Compound, Symmetry, Theory, Hole effective mass (harmonic mean over directions) [mₑ], Voigt–Reuss–Hill shear modulus [GPa], Isotropic Young's modulus in the Voigt–Reuss–Hill (VRH) scheme [GPa], Elastic stiffness c11 [GPa], Elastic stiffness c12 [GPa]
scandium magnesium selenide Sc₂MgSe₄, R3m, DFT-PBEsol, 0.416, 13.00, 36.30, 78.10, 60.66